Within MACE-MPA-0 (machine-learned potential), tetragonal WCrO6 [P4/mmm, #123] (ε_biax = -1% in the (001) plane) is found to have an energy relative to the unstrained structure of 2.864 meV atom⁻¹ and a mean in-plane stress σ∥ (positive = tensile) of -3.596 GPa.

Within PET-OMat-S (machine-learned potential), Ge3N4 [P31c] (+1% biaxial strain in the (0001) plane) is found to have an energy relative to the unstrained structure of 2.670 meV atom⁻¹ and a mean in-plane stress σ∥ (positive = tensile) of 3.269 GPa.

Within PET-OMat-S (machine-learned potential), monoclinic MnFeGe2 [P21, #4] (uniaxial [100] strain of -1.6%) is found to have an energy relative to the unstrained structure of 1.913 meV atom⁻¹ and a tension-positive uniaxial stress of -2.950 GPa.

A freestanding sheet of In6Se5S (uniaxial strain εxx = -1%, x ∥ shortest lattice vector) was studied in r2SCAN+D3(BJ), where its energy relative to the unstrained structure equals 0.600 meV atom⁻¹ and its uniaxial stress as force per unit width (positive for tension) equals -0.565 N/m.

BaPbO2 [Pma2] (+1% uniaxial strain along [100]) was studied in rev-vdW-DF2, where its energy relative to the unstrained structure equals 0.479 meV atom⁻¹ and its tension-positive uniaxial stress equals 0.885 GPa.

tetragonal AgBiOTe [P4/nmm, #129] (shear strain of +1.12% between the [100] and [001] directions) was studied in PET-OMAD-S (machine-learned potential), where its energy relative to the unstrained structure equals 0.261 meV atom⁻¹ and its σ_shear equals 0.356 GPa.

monoclinic ZrNbRu2Si2 [Pm, #6] (ε_biax = +2% in the (010) plane) was studied in PBEsol (remark: doubtful), where its energy relative to the unstrained structure equals 9.305 meV atom⁻¹.

RuCo2NiSi8 [R3m] (-2% uniaxial strain along [0001]) was studied in GFN1-xTB (tight binding), where its energy relative to the unstrained structure equals 1.738 meV atom⁻¹ and its tension-positive uniaxial stress equals -1.952 GPa.

Within PBEsol, hcp Zn [P63/mmc, #194] (uniaxial [0001] strain of +1%) (remark: doubtful) is found to have an energy relative to the unstrained structure of 0.667 meV atom⁻¹.

Pt4Ni2CuAgAl8 [Imm2] (+2% biaxial strain in the (001) plane) was studied in PBE (remark: doubtful), where its energy relative to the unstrained structure equals 4.154 meV atom⁻¹.

trigonal PSe [P-3m1, #164] (uniaxial [11-20] strain of +2.25%) was studied in PET-OMat-S+D3(BJ) (machine-learned potential), where its energy relative to the unstrained structure equals 1.682 meV atom⁻¹ and its tension-positive uniaxial stress equals 1.247 GPa.

Within MACE-MPA-0 (machine-learned potential), NbMo [Cmmm] (+5.4% shear strain between [010] and [001]) is found to have an energy relative to the unstrained structure of 20.34 meV atom⁻¹ and a σ_shear of 7.021 GPa.

Within PBEsol, orthorhombic Sc2AlN3 [Immm, #71] (ε_biax = -3% in the (001) plane) is found to have an energy relative to the unstrained structure of 31.45 meV atom⁻¹ and a mean in-plane stress σ∥ (positive = tensile) of -16.75 GPa.

Within PET-OMat-S (machine-learned potential), a freestanding sheet of Sb2Te3 (+2% in-plane biaxial strain) is found to have an energy relative to the unstrained structure of 5.334 meV atom⁻¹ and an average in-plane stress (tensile positive) of 1.277 N/m.

Within PBE, orthorhombic CrSb2 [Fdd2, #43] ((010) in-plane biaxial strain of +3%, no out-of-plane cell relaxation) (remark: doubtful) is found to have an energy relative to the unstrained structure of 20.06 meV atom⁻¹.

Within PET-OMAD-S (machine-learned potential), Hf2Zr2Ti3N7 [R3m] (+1.5% biaxial strain in the (0001) plane) is found to have an energy relative to the unstrained structure of 5.562 meV atom⁻¹ and a mean in-plane stress σ∥ (positive = tensile) of 5.564 GPa.

Within rigid-ion Morse (force field), tausonite (SrTiO3) (uniaxial [111] strain of +0.8%) is found to have an energy relative to the unstrained structure of 0.722 meV atom⁻¹ and a tension-positive uniaxial stress of 2.393 GPa.

Within PBE+D3, tetragonal In2GaAlN4 [I-4, #82] ((001) in-plane biaxial strain of +3%, no out-of-plane cell relaxation) is found to have an energy relative to the unstrained structure of 23.91 meV atom⁻¹ and a mean in-plane stress σ∥ (positive = tensile) of 8.973 GPa.

Within PBEsol, trigonal ordered Ge0.25Si0.75 [P3m1, #156] (ε_biax = +3% in the (0001) plane) is found to have an energy relative to the unstrained structure of 23.27 meV atom⁻¹ and a mean in-plane stress σ∥ (positive = tensile) of 5.599 GPa.

Within PBEsol, high cristobalite (SiO2) (uniaxial [111] strain of -2.4%) is found to have an energy relative to the unstrained structure of 6.401 meV atom⁻¹ and a tension-positive uniaxial stress of -4.902 GPa.

wurtzite CuI [P63mc, #186] (uniaxial [0001] strain of +1.6%, laterally clamped) was studied in MACE-MPA-0+D3(BJ) (machine-learned potential), where its energy relative to the unstrained structure equals 1.539 meV atom⁻¹ and its tension-positive uniaxial stress equals 1.141 GPa.

A freestanding sheet of ordered PbS0.5Se0.5 (uniaxially strained in-plane by -1%, normal to a shortest lattice vector) was studied in r²SCAN, where its energy relative to the unstrained structure equals 0.348 meV atom⁻¹ and its uniaxial stress as force per unit width (positive for tension) equals -0.248 N/m.

rhombohedral Zn2AsBr [R3m, #160] (uniaxial [11-20] strain of +2.25%) was studied in LDA, where its energy relative to the unstrained structure equals 2.170 meV atom⁻¹ and its tension-positive uniaxial stress equals 1.389 GPa.

SiGe [Ama2] (+2% uniaxial strain along [010]) was studied in Tersoff (force field), where its energy relative to the unstrained structure equals 2.800 meV atom⁻¹ and its tension-positive uniaxial stress equals 2.129 GPa.